Computed values

formula	space group	system	method	result
(001)-oriented PtNi2 surface	Immm	7.7 Å thin film	PET-OMat-S (machine-learned potential)	γ_surf 2.05 J/m²
Ga2NP	R3m	-	r2SCAN	theoretical band gap E_g 0.00 eV